In2Ga2BAs5 (C2) | HSE06 | cell volume per atom 22.9 Å3/atom
Sn4GeS4Se (R3m) | PET-OMat-S (machine-learned potential) | GH 18.29 GPa | VRH Young's modulus 46.86 GPa | C11 74.77 GPa | C12 22.74 GPa | C13 27.85 GPa | C33 35.22 GPa
Li2EuGeS4 (I-42m), (100) in-plane biaxial strain of +0.75% | PBEsol | total magnetic moment per atom 0.88 μB/atom
LiCu4In (F-43m) | vdW-DF-cx | density of states N(E) averaged over approximately EF ± 0.2 eV 0.434 states/eV per atom
Mo3Pt5 (Pmm2), +2.4% [100] uniaxial strain | r2SCAN | density of states N(E) averaged over approximately EF ± 0.2 eV 0.816 states/eV per atom | strain energy per atom 5.891 meV/atom | axial stress under uniaxial loading (tensile positive) 5.244 GPa
Hf2VW3 (P4/mmm) | MACE-MPA-0 (machine-learned potential) | minimum optical phonon frequency ω_min at the Γ point (imaginary modes negative) 52.64 1/cm
CsCdBiBr6 (P312) | WC (remark: doubtful: it relaxed to a cell whose proportions differ from the given one's by over 8%) | ΔHf -1.34 eV atom⁻¹
NbPt (R-3m) | PET-OMAD-S (machine-learned potential) | ΔHf -0.35 eV atom⁻¹